DFT results

## RbNa2NiO2 (I4/mmm), (100) surface, 4.6 Å film
r²SCAN results
remark: doubtful: the reference from which the result counts may be unsound
surface energy per unit area: 0.34 J/m2

## (11-20) BaCl6InLi surface (P312, #149), 6.6-Å-thick slab
HISS results
remark: doubtful: it includes the strain energy of another functional's geometry
surface energy per unit area: 0.15 J/m2

## (001) O4WZn2 surface (C2/c, #15), 4.3-Å-thick slab
PET-MAD-S 1.6 (machine-learned potential) results
remark: doubtful: the cells may differ in a second way, such as a distortion that only some of them made, so their differences needn't come from the stated change
surface energy per unit area: 0.84 J/m2

## (110) zircon-type cerium(IV) orthosilicate surface, 9.9-Å-thick slab
MACE-MPA-0 (machine-learned potential) results
surface energy per unit area: 0.85 J/m2

## (100) AuBaCoP surface (P4/nmm, #129), 5.7-Å-thick slab
PBEsol results
surface energy per unit area: 1.03 J/m2

## (001) AuPd4 surface (Immm, #71), 20.8-Å-thick slab
optPBE-vdW results
remark: doubtful: it includes the strain energy of another functional's geometry
surface energy per unit area: 1.79 J/m2

## (10-10) AgCu2Sb2Sr surface (P-3m1, #164), 15.2-Å-thick slab
PET-MAD-S 1.6 (machine-learned potential) results
surface energy per unit area: 0.76 J/m2

## (311) L12 FePd3 surface (Pm-3m, #221), 4.6-Å-thick slab
r²SCAN results
surface energy per unit area: 1.77 J/m2

## (11-20) CsF6LiTi surface (P312, #149), 10.6-Å-thick slab
PET-MAD-S 1.6 (machine-learned potential) results
surface energy per unit area: 0.56 J/m2

## (101) In4Sc4Y5 surface (I4/m, #87), 4.4-Å-thick slab
r2SCAN+D3(BJ) results
surface energy per unit area: 1.42 J/m2

## EuH2 (Pnma), (001) surface, 3.5 Å film
BEEF-vdW results
remark: doubtful: it includes the strain energy of another functional's geometry
surface energy per unit area: 0.69 J/m2

## (10-11) MgN2Zn2 surface (P-3m1, #164), 5.1-Å-thick slab
HSE06 results
surface energy per unit area: 1.01 J/m2

## (001) SeSnTe surface (Pnma, #62), 8.8-Å-thick slab
PBEsol+D3 results
remark: doubtful: it includes the strain energy of another functional's geometry
surface energy per unit area: 0.40 J/m2

## Ge3C2 (Imm2), (110) surface, 11.4 Å film
SevenNet-l3i5 (machine-learned potential) results
surface energy per unit area: 1.34 J/m2

## (100) ordered GaAs0.6Sb0.4 surface (I-4m2, #119), 6.2-Å-thick slab
PBEsol results
surface energy per unit area: 0.64 J/m2

## (10-10) Bi2GaHf3Zr3 surface (P-62m, #189), 13.2-Å-thick slab
PBEsol results
surface energy per unit area: 1.56 J/m2